Computed values

clean surface of InGaZnO4 in the amorphous phase, surface Zn atom (bonded to 3 O, and to Cl of the adsorbate; 1.7 Å below the adsorbate-free surface's top heavy atom) beside intact adsorbed HfCl4, at a coverage of 0.86/nm² | r2SCAN ΔSCF on r2SCAN+rVV10 geometries (remark: its lab check passed, but had no case like this; one small patch, and a learned potential made the glass; its calibration, in a metal, may not carry over) | Zn 2p3/2 core-level binding energy (CLBE, from the surface's pre-adsorption vacuum level, aligned to one measured peak): 1027.75 eV